{"formula": "Hf₂Te₁₁", "sg": "C2/m, no. 12", "xc": "r²SCAN+D4", "heat of formation [eV/atom]": -0.44}
{"formula": "NaNbTe₂", "sg": "P6̄m2, no. 187", "xc": "r²SCAN+rVV10", "heat of formation [eV/atom]": -0.75}
{"formula": "LaNb₃O₆", "sg": "P6₃/mcm, no. 193", "xc": "DFT-r2SCAN", "heat of formation [eV/atom]": -2.99}
{"formula": "Zr2CuZn2Al", "sg": "C2/m", "xc": "DFT-PBEsol", "heat of formation [eV/atom]": -0.36}
{"formula": "Ta7Nb12N20", "sg": "P-6m2", "xc": "DFT-r2SCAN", "heat of formation [eV/atom]": -1.27}
{"formula": "Na₂IrN", "sg": "Cmcm, no. 63", "xc": "DFT-r2SCAN", "heat of formation [eV/atom]": -0.15}
{"formula": "Sc₅Ge₂S₃", "sg": "C2/m, no. 12", "xc": "DFT-r2SCAN", "heat of formation [eV/atom]": -1.68}
{"formula": "Ni₂Cu₂Zn₃", "sg": "I4/mmm, no. 139", "xc": "DFT-r2SCAN", "heat of formation [eV/atom]": -0.17}